Simulation summary

According to GGA-PBEsol, Ti3V2C3N2 (I4/mmm, tetragonal) (remark: without LO-TO splitting) has an ω_max(Γ) of 695 1/cm.
At the r²SCAN level, CuPt-ordered Ga2PAs (remark: without LO-TO splitting) shows an ω_max(Γ) of 357 1/cm.